RPBE//r2SCAN+rVV10 run on NiCl2 (10-14) surface, reaction Ni* + Cl* + C2H6(g) → Ni(C2H5)* + HCl(g) at a top Ni atom (originally bonded to 5 Cl), A = 1.44 nm² per surface cell (remark: not checked against measurements; another spin state is close in energy; its electronic state is in doubt) finished: reaction energy of the ligand uptake step = 2.47 eV
B3LYP-D4/C-PCM with 12 explicit outer waters run on [Fe(H2NSO3)(H2O)5]²⁺ complex in water, octahedral, sextet, ligand bound by 1 sulfuryl O; ligand, in any protonation state: sulfamate finished: mean bond length from Fe to the ligand's sulfuryl O = 2.020 Å, average iron–water bond length = 2.045 Å, H-bond count with outer waters (solute as donor) = 10, total number of HBs accepted from the outer solvating waters = 3
r2SCAN meta-GGA run on non-crystalline InGaZnO4 formed by cooling at 270 kelvin per picosecond, In atom (bonded to 5 O; 3.45 Å from the defect) at interstitial H (charge +1; as a hydroxyl; nearest metals Ga at 2.3 Å, Ga at 2.5 Å, In at 3.2 Å, Ga at 3.4 Å and In at 3.5 Å) (remark: such values missed their lab check, which had only other elements; a learned potential made the glass; includes a lasting rearrangement of the glass) finished: QCC C_Q for In-115 = 72 MHz, asymmetry parameter η of the electric field gradient tensor = 0.47
HSE06 hybrid DFT run on adsorbed molybdenum atom on freestanding single-layer MoS2 (2H phase) under a biaxial tensile strain of 2% (remark: the same atoms are lower as another defect; not checked against measurements) finished: neutral-state formation energy with body-centred cubic molybdenum as the reference phase = 4.33 eV, E^f(q = 0) at the Mo-rich limit = 4.33 eV, E^f(q = 0) at the S-rich limit = 7.22 eV
LAK with a full core hole on r2SCAN geometries run on In-Ga-Zn oxide (amorphous, 5:1:3 metal atomic ratio), O atom (neighbours Zn at 1.94 Å (which has 4 O), In at 2.16 Å (6 O), In at 2.17 Å (6 O), In at 2.23 Å (6 O)), quenched structure 4, no defects, broadening of 1 eV, energy axis shifted so the ZnO peak matches experiment (remark: such values missed their lab check; a learned potential made the glass) finished: oxygen K-edge XAS onset (0.25 Mb cross-section threshold) = 532.15 eV, center of mass of the O K-edge XAS spectrum between 528 and 548 eV = 538.01 eV, O K-edge XAS peak position (1st of 2 peaks) = 534.1 eV, energy position of oxygen K-edge XANES peak 2 of 2 = 538.9 eV
DFT-LDA run on polar o-ZrO2 with 6.25% of the cations replaced by Si, lattice-matched to the polar phase's (001) plane under -2% biaxial strain, own minimum-energy orientation, cation disorder from a single Zr30Si2O64 SQS (remark: not checked against measurements) finished: smallest pseudocubic lattice constant = 4.904 Å, intermediate pseudocubic lattice parameter = 5.071 Å, longest edge of the pseudocubic cell = 5.132 Å
r2SCAN+rVV10 run on wurtzite AlN alloyed with Gd at 41.7% of the cation sites, fully relaxed Al28Gd20N48 supercell, one special quasi-random structure finished: mean Bader net atomic charge on aluminum = 2.47 e, mean Bader net atomic charge on gadolinium = 1.85 e, mean Bader net atomic charge on nitrogen = -2.21 e
optB88-vdW//rev-vdW-DF2 run on the reaction CH2CCH2* + O* → CH2CCH* + OH* on Ir(211) (remark: the same calculation in rev-vdW-DF2 missed its lab check) finished: E_act vs. separately adsorbed reactants = 1.80 eV
rev-vdW-DF2 run on reaction SiOH* → OH* + Si* on Ru/Si-terminated CsCl-type RuSi(110) (remark: this method missed its lab check; no saddle was found on the path) finished: ΔE_max of the proposed path vs. adsorbed reactant = 1.26 eV
r2SCAN with a full core hole run on In-Ga-Zn oxide (amorphous, 4:1:1 metal atomic ratio), O atom (neighbours Zn at 1.98 Å (which has 5 O), In at 2.13 Å (4 O), In at 2.16 Å (6 O), In at 2.22 Å (6 O); 2.96 Å from the defect) at an O vacancy (charge 0; the missing O was bonded to 2 In, 1 Ga and 1 Zn; nearest metals Ga at 1.3 Å, In at 2.0 Å, In at 2.4 Å, Zn at 2.5 Å and In at 3.5 Å) (remark: such values missed their lab check; a learned potential made the glass) finished: chemical shift of the O K absorption edge onset vs. the same atom with the defect absent = -0.57 eV, centre-of-gravity shift of the O K-edge absorption spectrum with respect to the same atom in the defect-free cell = 0.18 eV
scalar-relativistic r2SCAN run on Al–Mn pair (neutral atoms, isolated), lowest state identified, spin-unrestricted SCF finished: total spin squared ⟨S²⟩ at an interatomic distance of 1.6 Å = 6.25, total spin squared ⟨S²⟩ at an interatomic distance of 1.8 Å = 6.53, total spin squared ⟨S²⟩ at an interatomic distance of 2 Å = 6.84, total spin squared ⟨S²⟩ at an interatomic distance of 2.2 Å = 7.09
HSE06-D3(BJ)//r2SCAN+rVV10 run on amorphous HfO2 with 6.7 OH per nm², reaction Hacac → acac* + H* (by O-H scission; Hacac = acetylacetone (enol)), 1.19 nm² cell (remark: r2SCAN+rVV10 missed its lab check on barriers; one patch of a glass that a learned potential made) finished: ΔE‡ (from the adsorbed state) = 0.29 eV, ETS − E(separated reactants) = -1.17 eV
DFT (PBEsol) run on wurtzite AlN alloyed with B at 8.33% of the cation sites, (0001) layer biaxially strained by -2%, one Al44B4N48 quasirandom cell, no configurational averaging (remark: the same calculation in r2SCAN+rVV10 missed its lab check) finished: squared thickness-mode coupling factor k_t² = 3.1 %
LAK with a full core hole on r2SCAN geometries run on In-Ga-Zn oxide (amorphous, 2:2:1 metal atomic ratio), O atom (of a hydroxyl; neighbours Ga at 1.82 Å (which has 4 O), In at 2.13 Å (6 O); H at 1.010 Å; 1.01 Å from the defect) at interstitial H (charge +1; as a hydroxyl; nearest metals Ga at 2.3 Å, Ga at 2.3 Å, Zn at 2.4 Å, Zn at 2.5 Å and In at 2.6 Å), spectrum broadened by 1 eV, photon energies calibrated using the experimental ZnO peak (remark: not checked against measurements; a learned potential made the glass; includes a lasting rearrangement of the glass) finished: cross section at the 1st of 3 maxima in the O K-edge NEXAFS spectrum = 0.84 Mb, cross section at the 2nd of 3 maxima in the O K-edge NEXAFS = 1.40 Mb, O K-edge XANES intensity at the top of peak 3 of 3 (as a cross section) = 0.51 Mb
r2SCAN+rVV10 on rescaled rev-vdW-DF2 geometries run on Sn in place of one Mo atom in the top plane of the Mo(100) surface (remark: the same calculation in rev-vdW-DF2 missed its lab check on pure metals) finished: substitution energy E_sub (Sn from solid α-Sn, Mo to solid Mo) = -2.01 eV, energy change on moving the impurity to this site from an equivalent site 4.6 Å below the surface = -2.97 eV
HSE06-D3(BJ)//r2SCAN+rVV10 run on amorphous Si3N4 film surface with NH2 and NH site densities of 4.3 and 4.3 nm⁻², respectively, reaction NH2* + EtOH → OEt* + NH3 (EtOH = ethanol), slab cell with a surface area of 1.16 nm² (remark: not checked against measurements; its edge-sharing tetrahedra may be unusually reactive; one patch of a glass that a learned potential made; the slab has a lower form) finished: final-state energy with products adsorbed, relative to reactants at infinite separation = -1.20 eV, reaction energy between isolated reactants and isolated products = -0.69 eV, energy required to desorb the gaseous product = 0.51 eV